Within PBEsol, La₄CuO₇ (C2/m) (+1.6% axial strain in the [100] direction) is found to have an average DOS within approximately ±0.4 eV of the Fermi level of 0.064 states/eV per atom, a strain-induced change in total energy of 1.513 meV atom⁻¹ and an axial stress under uniaxial loading (tensile positive) of 2.094 GPa. Within PBEsol, cubic CsPbCl3 (Pm-3m) is found to have a bulk modulus B_0 of 25 GPa. When CsPbCl3 (Pm-3m) is measured, the bulk modulus is 20.5 GPa (cubic perovskite, 323 K, adiabatic, from single-crystal constants, pulse ultrasonic elastic constants). CoPtIr2Si4 (Pm) was studied in LDA, where its average DOS within approximately ±0.2 eV of the Fermi level equals 0.256 states/eV per atom. Within r2SCAN, HfTiMo2O10 (P-1) (on the lattice of HfZrMo2O10) is found to have a mean nearest-neighbour (NN) spacing of 1.813 Å and an average of the 6 shortest interatomic distances from the Ti site of 2.010 Å. Within PBEsol, Rb₃SiTe₃ (C2/m) is found to have a min. optical phonon freq. at Γ (imag. as negative) of 35.67 cm^-1, an average high-frequency dielectric constant of 4.865 and a direction-averaged n(0) of 2.206. GaAl₅As₆ (Pmm2) was studied in PBEsol, where its computed smallest valence-to-conduction band gap at the same k-point equals 1.317 eV. Within LDA, VIrCoNi (Pmmm) is found to have a volume per atom of 11.4 Å³/atom. Within rVV10, C12H24N2Te2 (P-1) is found to have a volume per atom of 9.8 Å³/atom.